* thermal MoSi2 ALD on Si-terminated hexagonal MoSi2(10-11) using a MoF6/Si3H8 pulse sequence, doses: 10 Pa for 2 s then 100 Pa for 10 s, with 5 s purges: a mean-field microkinetic model on r²SCAN+rVV10//rev-vdW-DF2 (worse than guessing on published processes) (remark: this model missed its lab check; some by-products' volatility is assumed; saturation is unsure, as dense layers rebuild the surface; a dose's limit may be the assumed depth at some temperatures) lowest temperature of the ALD window (scanned from 50 to 400 °C) 150 °C, highest temperature of the ALD window (scanned from 50 to 400 °C) 400 °C
* a single Sn adatom on bare Si(100), with buckled dimers (p(2×2)): DFT-PBEsol (remark: the same calculation in r2SCAN+rVV10 missed its lab check on barriers; assumes that the spin changes freely along the path) hopping diffusion barrier in the easiest direction 0.504 eV
* surface step Ni(PF3)4(ads) → Ni(PF3)3(ads) + PF3(ads) on Al/Ni-terminated NiAl(110) with a preadsorbed H coverage of 11.0 nm⁻², 1.64 nm² surface supercell: optB88-vdW//rev-vdW-DF2 (remark: the same calculation in rev-vdW-DF2 missed its lab check on clean surfaces' barriers) activation barrier from the adsorbed reactant 1.22 eV, energy of the transition state relative to the gas-phase reactant 0.48 eV, energy of the transition state less that on the clean surface, both relative to the gas -0.09 eV
* Hf(NMe2)4 adsorbed on bare tetragonal SrTiO3(001), SrO-ended, molecularly adsorbed at 0.83 per nm²: r²SCAN+rVV10 (remark: the real surface's reconstruction is left out) shortest bond from adsorbate C to surface Sr 3.03 Å, shortest bond from adsorbate N to surface Sr 2.69 Å, shortest bond from adsorbate H to surface Sr 2.56 Å, shortest bond from adsorbate Hf to surface O 1.93 Å, largest change in Hf-N bond length on adsorption 0.204 Å, largest change in C-H bond length on adsorption -0.012 Å
* zinc blende GaN with Cr on 16.7% of the cation sites, stress-free, one quasi-random Ga40Cr8N48 cell: DFT-r2SCAN (remark: not checked against measurements) lattice constant a 4.504 Å
* [Cd(C2H3N3)2(H2O)4]²⁺ in aqueous solution, octahedral, singlet, ligand bound by 2 ring N, protonated at ring N ×2; ligand, in any protonation state: 1,2,4-triazole: ωB97M-V/SMD//B3LYP-D4 with no outer waters HOMO energy -10.567 eV, LUMO energy (may be a diffuse state) 0.416 eV, continuum solvation energy -779.8 kJ/mol, dipole moment (about the center of mass) 6.95 D
* hafnium disilicide (Cmcm), C49 structure with c < a < b, stretched along [100], all other stresses fully relaxed: DFT-r2SCAN (remark: past the first instability in r2SCAN) true tensile stress (at 25% tensile strain) 23.4 GPa
* Si2N2O (Cmc21), P on Si's site, net spin 0 μB at charge +1 and 1 μB at charge 0: DFT-HSE06 (remark: one charge is never the lowest (negative U); such barriers missed their lab check, and real ones can be far lower) classical capture barrier from the configuration-coordinate curves (hole capture at charge 0) 0.97 eV
* bare Ge(100), with buckled dimers (p(2×2)), C atom (bonded to H, C and 2 Co) of intact adsorbed dicobalt hexacarbonyl tert-butylacetylene, coverage 0.78 per nm²: r²SCAN on r²SCAN+rVV10 geometries (remark: partly dissociated, with a bond stretched by over 18%) Bader charge of C (ground state) -0.35 e
* Al2Sc (Fd-3m): PBEsol on rescaled r²SCAN geometries (remark: not checked against measurements) bulk ballistic conductance per area at 300 K (along [001]) 0.533 ×10¹⁵ S/m²
* N dangling bond (backed by three Ga) near the interface of SiO2 on the polar faces of GaN, 0.9 Å into the GaN from interface 2, the N face, (000-1), of GaN against SiO2, total charge 0, reaction: N-H → bare N + H on a nearby anion: RPBE (remark: one path at one site in one model; the products have a lower arrangement; not checked against measurements) reverse barrier 0.11 eV, reaction energy (final less initial state) 0.91 eV
* gas-phase adduct of In(CH3)F2 with HF preceding protonolysis to InF3 and CH4, S = 0: ωB97M-V//ωB97X-D3(BJ) (remark: not checked against measurements) enthalpy at 298 K relative to the separated reactants -60.9 kJ/mol
* AlN(0001) with a 3:4 ratio of adsorbed F to top-layer Al, surface Al atom (bonded to 3 N and F; 1.8 Å below the adsorbate-free surface's top heavy atom; one of 2 alike) beside reacted HBr (split into Br (on Al) and H (on F)), coverage = 1.00/nm2: HSE06 ΔSCF on r²SCAN+rVV10 geometries (remark: its lab check passed, but had no case like this; the slab has an unscreened polarization field; the slab's own field lowers the top's lines by roughly 0.55 eV against the substrate's; its calibration, in a metal, may not carry over; other products may be lower) core-level Al 2p3/2 binding energy (from the vacuum level of the adsorbate-free surface, calibrated to one measured line) 81.05 eV
* titanium disilicide (Cmcm), Mg diffusing interstitially, lattice constants a < c < b: DFT-r2SCAN magnetic moment of Mg (in the lowest state) 0 μB, relaxation volume (in the lowest state) 25.5 Å³, shortest Mg-Si distance (in the lowest state) 2.42 Å, shortest Mg-Ti distance (in the lowest state) 2.59 Å
* gas-phase negative ion formation via e⁻ + YCl2(NiPr2) → YCl(NiPr2) + Cl⁻: PBE0-D3(BJ)//ωB97X-D3(BJ) (remark: not checked against measurements) thermochemical threshold energy at 0 K 1.88 eV
* In(OH)2(H2O)–NH2 in aqueous solution, bond at the dash intact, prior to any attack: ωB97M-V/SMD//B3LYP-D4 In-N Wiberg bond order (bond to the leaving group) 0.36, intrinsic atomic orbital charge on the central In 1.64 e, intrinsic atomic orbital charge on the leaving N -0.82 e, HOMO energy -10.508 eV, LUMO energy (may be a diffuse state) 0.161 eV